CaVAsO6 [Cm], -1% biaxial strain in the (001) plane; PET-OMAD-S (machine-learned potential); volume 14.4 Å³ per atom